Simulation summary

formula & symmetry & case & method & remark & result \\
\hline
AgCd$_2$InS$_4$ & #121 & - & DFT-PBEsol & - & theoretical band gap 0.57 eV \\
Au$_2$CdSiS$_3$Te & #8 & - & DFT-PBEsol & doubtful: it relaxed to a cell whose proportions differ from the given one's by over 8%; without LO-TO splitting & top optical phonon 481 cm-1 \\
LiRhS$_2$ & #164 & - & DFT-PBEsol & - & hole mass (harmonic mean over directions) 1.146 m_e; shear modulus (Hill average) 41.07 GPa; Young's modulus (Hill average) 104.3 GPa; elastic constant C11 176.4 GPa; elastic constant C12 62.66 GPa \\
CaHg & #63 & - & DFT-r2SCAN & - & density of states within about 0.2 eV of the Fermi level 0.775 states/eV per atom; mean Fermi velocity 4.370 10⁵ m/s \\
Sr$_2$Au$_3$Ge & #166 & biaxial ε$_∥$ = -1.5%, (0001) plane & DFT-PBEsol & - & density of states within about 0.2 eV of the Fermi level 0.433 states/eV per atom; energy relative to the unstrained cell 4.256 meV/atom; mean in-plane stress, positive in tension -2.076 GPa \\
Nb2C & P-3m1 & -3.6% uniaxial strain along [0001], other dimensions held & MS1 & - & density of states within about 0.2 eV of the Fermi level 0.453 states/eV per atom; mean Fermi velocity 3.369 10⁵ m/s; energy relative to the unstrained cell 27.39 meV/atom; uniaxial stress, positive in tension -17.29 GPa \\
TlHHfF6 & P1 & - & DFT-PBEsol & - & lowest optical phonon at the zone centre (negative if imaginary) 25.98 cm⁻¹ \\
ordered In$_{0.5}$Ga$_{0.5}$BN$_2$ & #121 & ε_[001] = -0.8%, uniaxial & PET-OMat-S (machine-learned potential) & - & volume 9.4 Å³/atom \\